| compound | space group | theory | result |
|---|---|---|---|
| tetragonal Mn2Ni9Ga | #123 | DFT-r2SCAN | mean Bader basin volume (Mn) 10.0 Å³; mean Bader basin volume (Ni) 11.4 Å³; mean Bader basin volume (Ga) 10.9 Å³ |
| PtTiO4 | I41md | DFT-r2SCAN | distance to the next valence band 0.41 eV |